Computed values

Q: What does PBEsol give for a neutral sodium-site vacancy (site 2 of 2) in Cl6LiNa2Tl (R3) (40-atom supercell)?
A: The net spin moment of the cell is 0.992 μB and the largest spin moment on one atom is 0.060 μB.

Q: What does r2SCAN give for substitutional bromine on the oxygen site (site 1 of 3) in a sheet of arsenic dioxide (1 of 16 replaced)?
A: The net spin moment of the cell is 1 μB and the largest spin moment on one atom is 0.380 μB.

Task: estimate the r2SCAN result for a neutral C vacancy (site 1 of 3) in a sheet of CuB2C8N8 (19-atom cell).
Answer: net spin moment of the cell 3 μB and largest spin moment on one atom 1.185 μB

Task: estimate the r2SCAN+D3(BJ)-ATM result for substitutional antimony on the tellurium site in AcCsTe2 (R-3m) (doped with 25% antimony).
Answer: net spin moment of the cell 1 μB and largest spin moment on one atom 0.650 μB